First-principles data

rutile TiO2 in P42/mnm, Tc on Ti's site, net spin 3 μB at charge -2 and 4 μB at charge -3 | HISS (remark: a lower electronic state was found; depends on the cell's size; the host also self-traps holes; such values missed their lab check) | vertical luminescence energy for valence-band hole capture, initial defect charge -3: 2.21 eV
monoclinic indium gallium zinc oxide InGaZnO₄ in P2/m, pair made of a vacancy on the zinc sublattice and aluminum substituting for zinc (V_Zn–Al_Zn), cation-ordered structure, total magnetic moment 1 μB for q = +2 and 0 μB for q = +1 | HISS (remark: one charge is never the lowest (negative U); such values missed their lab check) | vertical emission energy for radiative capture of an electron by the defect in charge state +2: 0.76 eV | vertical photoionization energy for electron emission from charge state +1: 4.04 eV | Franck-Condon photoionization energy for hole release from charge +2: 3.29 eV
monoclinic ZrO₂, technetium substituting for zirconium (Tc_Zr), total magnetic moment 1 μB for q = +2 and 2 μB for q = +1 | DFT-HSE06 (remark: the host also self-traps holes; such energies were too low in their lab check) | vertical luminescence energy for valence-band hole capture, initial defect charge +1: 0.26 eV | Franck-Condon photoionization energy for hole release from charge +2: 2.23 eV
w-AlN, pair made of a vacancy on the nitrogen sublattice and zinc substituting for aluminum (V_N–Zn_Al), total magnetic moment 0 μB for q = 0 and 1 μB for q = -1 | HISS (remark: such values missed their lab check) | vertical emission energy for radiative capture of an electron by the defect in charge state 0: 0.23 eV | vertical photoionization energy for electron emission from charge state -1: 2.11 eV | vertical luminescence energy for valence-band hole capture, initial defect charge -1: 4.51 eV | Franck-Condon photoionization energy for hole release from charge 0: 6.39 eV
zircon-type ZrSiO₄, vacancy on the silicon sublattice (V_Si), total magnetic moment 1 μB for q = -1 and 0 μB for q = -2, metastable configuration at q = -2 | DFT-r2SCAN (remark: one charge is never the lowest (negative U); such energies were too low in their lab check) | vertical emission energy for radiative capture of an electron by the defect in charge state -1: 0.87 eV | vertical photoionization energy for electron emission from charge state -2: 4.36 eV | vertical luminescence energy for valence-band hole capture, initial defect charge -2: 0.87 eV | Franck-Condon photoionization energy for hole release from charge -1: 4.37 eV
monoclinic HfO2 in P21/c, W on Hf's site next to interstitial H, net spin 0 μB at charge +3 and 1 μB at charge +2 | HISS (remark: the pair isn't bound at some charges; such values missed their lab check) | vertical emission energy for radiative capture of an electron by the defect in charge state +3: 2.61 eV | vertical photoionization energy for electron emission from charge state +2: 4.61 eV
tetragonal SrTiO3 in I4/mcm, vacancy of Sr, net spin 1 μB at charge -1 and 0 μB at charge -2 | DD-r2SCAN (remark: one charge is never the lowest (negative U); depends on the cell's size; may include a distortion of the host itself; such values missed their lab check) | vertical emission energy for radiative capture of an electron by the defect in charge state -1: 1.80 eV | Franck-Condon photoionization energy for hole release from charge -1: 1.96 eV
diamond cubic Si, pair made of nitrogen in an interstitial position and a substitutional arsenic impurity (Nᵢ–As_Si), total magnetic moment 0 μB for q = +2 and 1 μB for q = +1 | HISS (remark: one charge is never the lowest (negative U); the pair isn't bound at some charges; such values missed their lab check) | vertical emission energy for radiative capture of an electron by the defect in charge state +2: 0.94 eV | vertical photoionization energy for electron emission from charge state +1: 1.21 eV | vertical luminescence energy for valence-band hole capture, initial defect charge +1: 0.21 eV | Franck-Condon photoionization energy for hole release from charge +2: 0.48 eV
rutile SnO₂, mercury substituting for tin (Hg_Sn), total magnetic moment 1 μB for q = +1 and 2 μB for q = 0 | DD-r2SCAN (remark: such values missed their lab check) | vertical emission energy for radiative capture of an electron by the defect in charge state +1: 2.03 eV | vertical photoionization energy for electron emission from charge state 0: 3.88 eV | vertical luminescence energy for valence-band hole capture, initial defect charge 0: 0.11 eV | Franck-Condon photoionization energy for hole release from charge +1: 1.96 eV
cubic Y₂O₃, calcium substituting for yttrium (Ca_Y), Y site surrounded by 6 O atoms averaging 2.28 Å away, m_tot(q = +1) = 2 μB, m_tot(q = 0) = 1 μB | DFT-HSE06 (remark: the same atoms are lower as another defect; such energies were too low in their lab check) | vertical emission energy for radiative capture of an electron by the defect in charge state +1: 4.09 eV
ordered Hf₀.₅Zr₀.₅O₂ in Pc, antimony substituting for hafnium (Sb_Hf), total magnetic moment 1 μB for q = 0 and 0 μB for q = -1 | DFT-r2SCAN (remark: one charge is never the lowest (negative U); such energies were too low in their lab check) | vertical emission energy for radiative capture of an electron by the defect in charge state 0: 1.16 eV | vertical photoionization energy for electron emission from charge state -1: 3.26 eV
alpha-Al2O3 in R-3c, C on O's site next to interstitial H, net spin 1 μB at charge +2 and 0 μB at charge +1, in a metastable form at charge +2 | DFT-r2SCAN (remark: one charge is never the lowest (negative U); such energies were too low in their lab check) | vertical emission energy for radiative capture of an electron by the defect in charge state +2: 4.02 eV | Franck-Condon photoionization energy for hole release from charge +2: 3.13 eV
CuAu-I ordered In₀.₅Ga₀.₅As, silver substituting for gallium (Ag_Ga), total magnetic moment 1 μB for q = -1 and 0 μB for q = -2 | DFT-HSE06 (remark: such energies were too low in their lab check) | vertical emission energy for radiative capture of an electron by the defect in charge state -1: 0.05 eV | vertical photoionization energy for electron emission from charge state -2: 0.23 eV | vertical luminescence energy for valence-band hole capture, initial defect charge -2: 0.40 eV | Franck-Condon photoionization energy for hole release from charge -1: 0.58 eV
wurtzite GaN in P63mc, interstitial F next to interstitial H, net spin 1 μB at charge +1 and 0 μB at charge 0, in a metastable form at charge 0 | DD-r2SCAN (remark: the same atoms are lower as another defect; such values missed their lab check) | vertical emission energy for radiative capture of an electron by the defect in charge state +1: 0.94 eV | Franck-Condon photoionization energy for hole release from charge +1: 2.75 eV
zinc-blende SiGe in F-43m, P on Ge's site next to a vacancy of Ge, an ordered alloy, net spin 1 μB at charge 0 and 0 μB at charge -1 | DFT-r2SCAN (remark: the same atoms are lower as another defect; it has rearranged away from the named sites; a lower electronic state was found; such energies were too low in their lab check) | vertical emission energy for radiative capture of an electron by the defect in charge state 0: 0.27 eV | Franck-Condon photoionization energy for hole release from charge 0: 0.50 eV
zinc-blende GaP in F-43m, Pt on Ga's site, net spin 2 μB at charge +1 and 3 μB at charge 0 | DFT-HSE06 (remark: the spin is unsure; such energies were too low in their lab check) | vertical emission energy for radiative capture of an electron by the defect in charge state +1: 1.82 eV | vertical photoionization energy for electron emission from charge state 0: 2.09 eV | vertical luminescence energy for valence-band hole capture, initial defect charge 0: 0.17 eV | Franck-Condon photoionization energy for hole release from charge +1: 0.44 eV
alpha-quartz SiO₂ in P3₂21, boron in an interstitial position (Bᵢ), total magnetic moment 1 μB for q = +2 and 0 μB for q = +1, metastable configuration at q = +2 | DFT-HSE06 (remark: one charge is never the lowest (negative U); such energies were too low in their lab check) | vertical emission energy for radiative capture of an electron by the defect in charge state +2: 4.23 eV | Franck-Condon photoionization energy for hole release from charge +2: 3.59 eV
hexagonal La₂O₃, bismuth substituting for lanthanum (Bi_La), total magnetic moment 0 μB for q = +2 and 1 μB for q = +1 | DD-r2SCAN (remark: one charge is never the lowest (negative U); the host also self-traps holes; such values missed their lab check) | vertical luminescence energy for valence-band hole capture, initial defect charge +1: 0.27 eV | Franck-Condon photoionization energy for hole release from charge +2: 3.98 eV
cubic C in Fd-3m, silicon–vacancy pair (V_C–Si_C), total magnetic moment 2 μB for q = 0 and 1 μB for q = -1 | DFT-HSE06 (remark: such energies were too low in their lab check) | vertical emission energy for radiative capture of an electron by the defect in charge state 0: 3.73 eV | vertical photoionization energy for electron emission from charge state -1: 3.95 eV | vertical luminescence energy for valence-band hole capture, initial defect charge -1: 1.34 eV | Franck-Condon photoionization energy for hole release from charge 0: 1.57 eV
rocksalt MgO, palladium substituting for magnesium (Pd_Mg), total magnetic moment 1 μB for q = +1 and 2 μB for q = 0 | HISS (remark: such values missed their lab check) | vertical emission energy for radiative capture of an electron by the defect in charge state +1: 3.49 eV | vertical photoionization energy for electron emission from charge state 0: 6.74 eV | vertical luminescence energy for valence-band hole capture, initial defect charge 0: 1.07 eV | Franck-Condon photoionization energy for hole release from charge +1: 4.32 eV
diamond-cubic Ge in Fd-3m, N on Ge's site next to Sn on Ge's site, net spin 1 μB at charge 0 and 0 μB at charge -1 | DFT-r2SCAN (remark: such energies were too low in their lab check) | vertical emission energy for radiative capture of an electron by the defect in charge state 0: 0.09 eV | Franck-Condon photoionization energy for hole release from charge 0: 0.35 eV
zincblende BAs, hydrogen in an interstitial position (Hᵢ), total magnetic moment 0 μB for q = +1 and 1 μB for q = 0 | DFT-r2SCAN (remark: such energies were too low in their lab check) | vertical emission energy for radiative capture of an electron by the defect in charge state +1: 0.83 eV | vertical photoionization energy for electron emission from charge state 0: 1.20 eV | vertical luminescence energy for valence-band hole capture, initial defect charge 0: 0.17 eV | Franck-Condon photoionization energy for hole release from charge +1: 0.55 eV
rhombohedral LaAlO3 in R-3c, Mg on Al's site, net spin 2 μB at charge +1 and 1 μB at charge 0 | DFT-HSE06 (remark: such energies were too low in their lab check) | vertical emission energy for radiative capture of an electron by the defect in charge state +1: 4.00 eV | Franck-Condon photoionization energy for hole release from charge +1: 1.46 eV
wurtzite ZnO, pair made of hydrogen in an interstitial position and silicon substituting for zinc (Hᵢ–Si_Zn), total magnetic moment 1 μB for q = +2 and 0 μB for q = +1 | HISS (remark: one charge is never the lowest (negative U); the pair isn't bound at some charges; such values missed their lab check) | vertical emission energy for radiative capture of an electron by the defect in charge state +2: 0.28 eV | Franck-Condon photoionization energy for hole release from charge +2: 3.18 eV
4H-SiC, aluminum substituting for carbon (Al_C), quasi-cubic C site, spin moment 1 μB in charge state +4 and 2 μB in charge state +3 | HISS (remark: it has rearranged away from the named sites; the spin is unsure; an unsure charge correction; such values missed their lab check) | vertical emission energy for radiative capture of an electron by the defect in charge state +4: 1.90 eV | Franck-Condon photoionization energy for hole release from charge +4: 1.78 eV
hafnon (HfSiO₄), boron substituting for silicon (B_Si), total magnetic moment 1 μB for q = 0 and 0 μB for q = -1 | HISS (remark: such values missed their lab check) | vertical emission energy for radiative capture of an electron by the defect in charge state 0: 4.27 eV | vertical photoionization energy for electron emission from charge state -1: 7.88 eV | vertical luminescence energy for valence-band hole capture, initial defect charge -1: 0.33 eV | Franck-Condon photoionization energy for hole release from charge 0: 3.94 eV
ZB InP, titanium substituting for indium (Ti_In), total magnetic moment 0 μB for q = +1 and 1 μB for q = 0 | DFT-HSE06 (remark: such energies were too low in their lab check) | vertical emission energy for radiative capture of an electron by the defect in charge state +1: 0.56 eV | vertical photoionization energy for electron emission from charge state 0: 0.96 eV | vertical luminescence energy for valence-band hole capture, initial defect charge 0: 0.39 eV | Franck-Condon photoionization energy for hole release from charge +1: 0.79 eV
2H-WSe₂ in P6₃/mmc, vacancy on the tungsten sublattice (V_W), total magnetic moment 2 μB for q = 0 and 3 μB for q = -1, metastable configuration at q = 0 | DFT-HSE06 (remark: the spin is unsure; such energies were too low in their lab check) | vertical emission energy for radiative capture of an electron by the defect in charge state 0: 0.92 eV | vertical photoionization energy for electron emission from charge state -1: 1.12 eV | vertical luminescence energy for valence-band hole capture, initial defect charge -1: 0.32 eV | Franck-Condon photoionization energy for hole release from charge 0: 0.52 eV
zinc-blende ZnS in F-43m, Cr on Zn's site, net spin 3 μB at charge +1 and 4 μB at charge 0 | HISS (remark: such values missed their lab check) | vertical emission energy for radiative capture of an electron by the defect in charge state +1: 2.58 eV | vertical photoionization energy for electron emission from charge state 0: 3.64 eV | vertical luminescence energy for valence-band hole capture, initial defect charge 0: 0.28 eV | Franck-Condon photoionization energy for hole release from charge +1: 1.34 eV